Computed values

When non-crystalline La23.1Si8.3Al4.2Zr2.3O62.1 is calculated with r2SCAN+rVV10 (remark: a learned potential made the glass; this method failed its lab check; its conductivities tend to be low), the Allen–Feldman thermal conductivity κAF at T = 100 K is 0.380 W m-1 K-1, the Allen–Feldman thermal conductivity κAF at T = 150 K is 0.505 W m-1 K-1, the Allen–Feldman thermal conductivity κAF at T = 200 K is 0.588 W m-1 K-1, the Allen–Feldman thermal conductivity κAF at T = 250 K is 0.644 W m-1 K-1, the Allen–Feldman thermal conductivity κAF at T = 400 K is 0.729 W m-1 K-1 and the Allen–Feldman thermal conductivity κAF at T = 500 K is 0.754 W m-1 K-1. We ran r2SCAN+rVV10 on non-crystalline Si–Al–O–N (25.8 at.% Si, 13.3 at.% Al, 39.6 at.% O and 21.3 at.% N) (remark: a learned potential made the glass) and found that its mass density (ρ) is 2.80 g/cm³.